- oxygen impurity at the CSL Σ9 (221)[1-10] symmetric tilt boundary in fcc rhodium, 0.87 nm² per solute atom: PBEsol (remark: only its sign in r2SCAN was checked against measurements) solute-induced change in the work of separation per solute atom in the Rice-Wang model, lowest-energy site on either fracture surface (negative = embrittling) -2.46 eV
- amorphous SiO2 film surface with an areal OH density of 4.1/nm², H2O adsorbed on a full inhibitor layer of 1,2,4-triazole (bound by triazole + OH* → C2H2N3* + H2O; 3.4 per nm²), 1.45 nm² surface unit cell: optB88-vdW//r2SCAN+rVV10 (remark: r2SCAN+rVV10 missed its lab check on layers' densities and losses; one patch of a glass that a learned potential made; the slab has a lower form) ΔE_ads for the molecularly adsorbed state (negative = stable) -0.62 eV